Computed values

BF2LaO2 (space group C2) was studied in r2SCAN+rVV10, where its magnetic moment equals 0.00 μB/atom.
Within PBE, CaIrSn3 (space group I4mm) is found to have a magnetic moment of 0.00 μB/atom.